Crystal & Symmetry & System & Functional & Remark & Result \\
\hline
β-Ga$_2$O$_3$ & - & C$_{\mathrm{O}}$-Zr$_{\mathrm{Ga}}$ & DFT-r2SCAN & C_O–Zr_Ga(+4) has rearranged away from the named sites; C_O–Zr_Ga(+4) may not be converged & ε(4+/+) − E$_v$ 1.11 eV \\
Cs2S2O6 & P63mc & (11-20) surface, ending in O over CsSO, from the bulk band edges & DFT-HSE06 & - & electron affinity χ 0.77 eV \\
AgZnVO4 & I-4 & Co on Zn's site & r2SCAN with HSE06 band edges & further charges may be stable & no-phonon line energy for electron trapping by the defect in charge state +1 2.51 eV; relaxation energy E$_{rel}$ (electron capture, initial charge +1) 0.48 eV; average phonon energy ⟨ħω⟩ for electron trapping at a defect of charge +1 86 meV; Huang–Rhys factor S (lower bound, electron capture, q = +1) 5.6; classical barrier for nonradiative electron capture in the +1 charge state 2.15 eV; emission maximum assuming radiative electron capture by a center of charge +1 2.03 eV \\
(V$_{0.125}$Ga$_{0.875}$)$_2$O$_3$ & R$\bar{3}$c, rhombohedral & chemically disordered alloy & DFT-HSE06 & - & calculated band gap 3.08 eV \\
hexagonal HgP$_2$ & P6$_3$/mmc, hexagonal & V$_{\mathrm{Hg}}^{×}$, Hg-rich limit & r2SCAN+rVV10 & - & formation energy without structural relaxation 0.47 eV; total magnetic moment change ΔM 0.0 Bohr magnetons \\
GaP & F-43m & Ge migration by the vacancy mechanism, zinc-blende, on Ga's site, paired with a vacancy of Ga, charge -2 & DFT-r2SCAN & - & E$_{mig}$ for 3D diffusion 2.31 eV; energy of the highest-lying transition state in which the impurity atom moves 2.31 eV \\
triclinic Ag$_2$W$_2$O$_7$ & P$\bar{1}$, triclinic & V$_{\mathrm{O}}$, Wyckoff 2i, at 0.17 0.51 0.7 in direct coordinates & DD-RSH-CAM & further charges may be stable & ε(2+/0) − E$_v$ 2.83 eV; E$_c$ − ε(2+/0) 1.15 eV \\
Gd3Ga5O12 & Ia-3d & neutral O vacancy, O-rich & DFT-r2SCAN & - & formation energy without structural relaxation 5.56 eV; total magnetic moment change ΔM 0.0 Bohr magnetons \\
hexagonal ZrRhSn & P$\bar{6}$2c, hexagonal & single arsenic impurity atom & DFT-r2SCAN & it replaces Sn & solution energy referenced to the solute chemical potential at saturation 0.98 eV; solute misfit volume -6.1 Å³ per solute atom \\
Y2Rh2In & Immm & (112) surface, ending in Rh over Y & DFT-r2SCAN & - & perpendicular relaxation of the outermost rhodium atoms away from the slab's central plane -0.44 Å \\
cubic Li$_2$MgSi & P$\bar{4}$3m, cubic & B$_{\mathrm{Si}}$, at the chemical potential limit most favorable to the defect & r2SCAN with HSE06 band edges & - & formation energy (E$_F$ = E$_g$/2) 1.82 eV \\
triclinic Mg$_4$TiN$_4$ & P$\bar{1}$, triclinic & Al$_{\mathrm{Mg}}$, Wyckoff 2i, x = 0.25, y = 0.74, z = 0.5, growth conditions giving the defect its lowest formation energy & r2SCAN with HSE06 band edges & - & formation energy (E$_F$ = E$_g$/2) -0.28 eV \\
InAsSb (Sb content 51.1%) & F$\bar{4}$3m, cubic & chemically disordered alloy & r2SCAN+rVV10 & - & average first-neighbour In–As interatomic distance 2.66 Å; average first-neighbour In–Sb interatomic distance 2.80 Å \\
orthorhombic KAuO$_2$ & Pmmm, orthorhombic & (010) surface plane, outermost layer a half layer of K, subsurface AuO$_2$ & DFT-r2SCAN & - & directionally averaged tensile surface stress -0.4 N/m \\
Pb2SmAl3O8 & Pn-3m & Sm on Pb's site, in the growth that favours it most & r2SCAN with HSE06 band edges & further charges may be stable; The perfect crystal gains by a distortion that a defect or a carrier set off in another calculation, so it is probably unstable at 0 K, and these numbers are for the undistorted form & energy of formation for net charge +1 with the electron chemical potential at the VBM -1.53 eV; energy of formation for net charge 0 with the electron chemical potential at the VBM 1.95 eV; energy of formation for net charge -1 with the electron chemical potential at the VBM 6.32 eV \\
spodumene (LiAlSi$_2$O$_6$) & - & V$_{\mathrm{Li}}$ & r2SCAN with HSE06 band edges & further charges may be stable & no-phonon line energy for electron trapping by the defect in charge state 0 5.81 eV; relaxation energy E$_{rel}$ (electron capture, initial charge 0) 1.54 eV; average phonon energy ⟨ħω⟩ for electron trapping at a defect of charge 0 85 meV; Huang–Rhys factor S (lower bound, electron capture, q = 0) 18.0; classical barrier for nonradiative electron capture in the 0 charge state 2.97 eV; emission maximum assuming radiative electron capture by a center of charge 0 4.27 eV \\